Crystal  System  Functional  Result
SiH2Cl2* on the Ni-terminated δ-Ni2Si(100) surface (axes b < a < c)  -  rev-vdW-DF2  d(Si_ads–Ni_surf), shortest 2.31 Å; d(H_ads–Ni_surf), shortest 1.52 Å; chlorine–silicon bond length in the adsorbate 2.08 Å; silicon–hydrogen bond length in the adsorbate 1.79 Å
Ni(111) with adsorbed SiH4 and no other surface species or termination layer  coverage 1.20 per nm², reacted: split into SiH3 (on Ni) and H (on Ni), 1 Si-H bond opened  RPBE  length of the shortest adsorbate-to-surface Si-Ni bond 2.22 Å